Computed values

With r²SCAN-D4//ωB97X-D3(BJ), we obtain for the pre-reaction complex of the gas-phase protolysis TiBr4 + CH3CH(CH3)OH → Ti(CH3CH(CH3)O)Br3 + HBr (in the singlet electronic state) (remark: not checked against measurements) a relative enthalpy at 298 K (vs. separated reactants) of -48.8 kJ mol⁻¹.

Calculations on the product complex of the gas-phase reaction Si(CH3)3(N(CH3)2) + Si(O)(OSiH3)3 → Si(CH2)(CH3)2(N(CH3)2) + Si(OH)(OSiH3)3 (doublet; second reactant: a molecular model of a non-bridging oxygen, which is an Si-O radical; surface modeled: silica) with r²SCAN-D4//ωB97X-D3(BJ) (remark: not checked against measurements) yield a relative enthalpy at 298 K (vs. separated reactants) of -140.1 kJ mol⁻¹.

With ωB97M-V//ωB97X-D3(BJ), we obtain for an intermediate of the gas-phase ligand exchange TaBr5 + AlI3 → TaBr4I + AlBrI2 (singlet, with both the old and the new bonds) (remark: not checked against measurements) a relative enthalpy at 298 K (vs. separated reactants) of -86.0 kJ mol⁻¹.

Calculations on the reactant complex of the gas-phase oxygen transfer Co(CO)3 + N2O → CoO(CO)3 + N2 (spin-1/2 state) with ωB97M-V//ωB97X-D3(BJ) (remark: not checked against measurements; spin-contaminated) yield a relative enthalpy at 298 K (vs. separated reactants) of -17.4 kJ mol⁻¹.

With PW6B95-D3(BJ)//ωB97X-D3(BJ), we obtain for an intermediate of the gas-phase ligand exchange MoH2Cp2 + AlCl3 → MoH2CpCl + AlCpCl2 (2S+1 = 1, both reactant-side and product-side bonds present) (remark: not checked against measurements) a relative enthalpy at 298 K (vs. separated reactants) of 31.3 kJ mol⁻¹.

With r²SCAN-D4//ωB97X-D3(BJ), we obtain for the product complex of the gas-phase ligand exchange AlCl3 + Zn(C2H5)2 → Al(C2H5)Cl2 + Zn(C2H5)Cl (singlet) (remark: not checked against measurements) a relative enthalpy at 298 K (vs. separated reactants) of -137.3 kJ mol⁻¹.

With PBE0-D3(BJ)//ωB97X-D3(BJ), we obtain for the reactant complex of the gas-phase reaction Ti(N(CH3)2)4 + SiH(NH2)3 → TiH(N(CH3)2)3 + Si(NH2)3(N(CH3)2) (singlet; second reactant: a molecular model of a hydride on nitride; surface modeled: silicon nitride) (remark: not checked against measurements) a relative enthalpy at 298 K (vs. separated reactants) of -8.3 kJ mol⁻¹.

With r²SCAN-D4//ωB97X-D3(BJ), we obtain for the pre-reaction complex for the gas-phase abstraction reaction TiI4 + SiH3 → TiI3 + SiH3I (spin-1/2 state) (remark: not checked against measurements) a relative enthalpy at 298 K (vs. separated reactants) of -2.5 kJ mol⁻¹.

With PBE0-D3(BJ)//ωB97X-D3(BJ), we obtain for the product complex of the gas-phase ligand exchange PtCl2(CO)2 + Zn(C2H5)2 → Pt(C2H5)Cl(CO)2 + Zn(C2H5)Cl (singlet) (remark: not checked against measurements) a relative enthalpy at 298 K (vs. separated reactants) of -156.6 kJ mol⁻¹.

Calculations on the reactant complex of the gas-phase oxygen transfer Co(CO)2(NO) + N2O → CoO(CO)2(NO) + N2 (in the singlet electronic state) with PBE0-D3(BJ)//ωB97X-D3(BJ) (remark: not checked against measurements; spin-contaminated) yield a relative enthalpy at 298 K (vs. separated reactants) of -47.5 kJ mol⁻¹.

Calculations on the reactant-side complex on the gas-phase pathway from MoCl5 + SiH(OSiH3)3 to Mo(Si(OSiH3)3)Cl4 + HCl (doublet; second reactant: a molecular model of a hydride; surface modeled: silica) with PBE0-D3(BJ)//ωB97X-D3(BJ) (remark: not checked against measurements) yield a relative enthalpy at 298 K (vs. separated reactants) of -41.7 kJ mol⁻¹.

Calculations on the gas-phase Rh(CH2CHCH2)3 + SiH4 silylation product complex before separation into Rh(CH2CHCH2)2(SiH3) and CH3CHCH2 (in the singlet electronic state) with r²SCAN-D4//ωB97X-D3(BJ) (remark: not checked against measurements) yield a relative enthalpy at 298 K (vs. separated reactants) of -77.5 kJ mol⁻¹.

With PBE0-D3(BJ)//ωB97X-D3(BJ), we obtain for the reactant complex of the gas-phase abstraction Rh(EtCp)(chd) + H → Rh(cyclo[C(CHCH3)CHCHCHCH])(chd) + H2 (doublet; chd: 1,3-cyclohexadiene) (remark: not checked against measurements) a relative enthalpy at 298 K (vs. separated reactants) of -108.6 kJ mol⁻¹.

With PBE0-D3(BJ)//ωB97X-D3(BJ), we obtain for the product-side complex on the gas-phase ligand-exchange pathway from MoOF4 + BH3 to MoH(O)F3 + BH2F (in the singlet electronic state) (remark: not checked against measurements) a relative enthalpy at 298 K (vs. separated reactants) of -57.9 kJ mol⁻¹.

Calculations on the GaF3···SiH2Cl2 precursor complex on the gas-phase silylation pathway to Ga(SiHCl2)F2 + HF (in the singlet electronic state) with r²SCAN-D4//ωB97X-D3(BJ) (remark: not checked against measurements) yield a relative enthalpy at 298 K (vs. separated reactants) of -59.5 kJ mol⁻¹.

Calculations on the product-side complex on the gas-phase ligand-exchange pathway from TaCl5 + Al(CH3)3 to Ta(CH3)Cl4 + Al(CH3)2Cl (in the singlet electronic state) with ωB97M-V//ωB97X-D3(BJ) (remark: not checked against measurements) yield a relative enthalpy at 298 K (vs. separated reactants) of -127.2 kJ mol⁻¹.

With ωB97M-V//ωB97X-D3(BJ), we obtain for the reactant complex of the gas-phase reaction Mo(cyclo[CH2CHCHCHCHCHCH])(CO)2 + SiF(OH)(OSiH3)2 → MoH(cyclo[CH2CHCHCHCHCHCH])(OSiF(OSiH3)2)(CO)2 (singlet; second reactant: a molecular model of a silanol beside a fluoride; surface modeled: silica) (remark: not checked against measurements) a relative enthalpy at 298 K (vs. separated reactants) of -92.3 kJ mol⁻¹.

With ωB97M-V//ωB97X-D3(BJ), we obtain for the reactant complex of the gas-phase oxidative addition MoCp2 + SiH2Cl2 → Mo(SiH2Cl)Cp2Cl (triplet) (remark: not checked against measurements) a relative enthalpy at 298 K (vs. separated reactants) of -15.1 kJ mol⁻¹.

With r²SCAN-D4//ωB97X-D3(BJ), we obtain for the product complex of the gas-phase silylation Nb(N(CH3)2)5 + SiH4 → Nb(N(CH3)2)4(SiH3) + HN(CH3)2 (in the singlet electronic state) (remark: not checked against measurements) a relative enthalpy at 298 K (vs. separated reactants) of 28.6 kJ mol⁻¹.

With ωB97M-V//ωB97X-D3(BJ), we obtain for an intermediate in the gas-phase oxidative addition of SiH2Cl2 to Ru(CH2CHCHCH2)(CO)2 to give RuH(CH2CHCHCH2)(SiHCl2)(CO)2 (2S+1 = 1, both reactant-side and product-side bonds present) (remark: not checked against measurements) a relative enthalpy at 298 K (vs. separated reactants) of -139.8 kJ mol⁻¹.

With PBE0-D3(BJ)//ωB97X-D3(BJ), we obtain for the pre-reaction complex of the gas-phase insertion TaCl5 + SiH2 → Ta(SiH2Cl)Cl4 (in the singlet electronic state) (remark: not checked against measurements) a relative enthalpy at 298 K (vs. separated reactants) of -122.0 kJ mol⁻¹.

Calculations on the product-side complex on the gas-phase ligand-exchange pathway from TiI4 + Al(C2H5)3 to Ti(C2H5)I3 + Al(C2H5)2I (in the singlet electronic state) with r²SCAN-D4//ωB97X-D3(BJ) (remark: not checked against measurements) yield a relative enthalpy at 298 K (vs. separated reactants) of -59.4 kJ mol⁻¹.

Calculations on the reactant complex of the gas-phase protolysis Cu(iPr-amd) + CH3OH → Cu(CH3O) + HiPr-amd (singlet; HiPr-amd: N,N'-diisopropylacetamidine, iPr-amd: N,N'-diisopropylacetamidinate) with r²SCAN-D4//ωB97X-D3(BJ) (remark: not checked against measurements) yield a relative enthalpy at 298 K (vs. separated reactants) of -105.5 kJ mol⁻¹.

Calculations on the reactant complex of the gas-phase abstraction Ru(C2H5)Cp(CO)2 + CH3 → Ru(CH3CH)Cp(CO)2 + CH4 (doublet) with PW6B95-D3(BJ)//ωB97X-D3(BJ) (remark: not checked against measurements) yield a relative enthalpy at 298 K (vs. separated reactants) of -2.6 kJ mol⁻¹.